First-principles data

Cs3Rb6Tl3Re12Te29Se (R3) was studied in r2SCAN+rVV10, where its calculated density equals 6.45 g cm⁻³, its ΔE vs. competing phases equals 33 meV per atom and its cohesive energy (E_coh) equals 3.91 eV per atom.
Within r2SCAN meta-GGA, tribarium silicate (I4/mcm) is found to have a calculated density of 5.75 g cm⁻³, a ΔE vs. competing phases of -5 meV per atom and a cohesive energy (E_coh) of 5.92 eV per atom.